{"compound": "Mo1 Re1 S3 Se1", "space_group": "P-6m2", "system": "+1% biaxial strain in the (0001) plane", "method": "PBE+D3(BJ)", "perpendicular strain ε⊥ along the (0001) normal [%]": -0.779}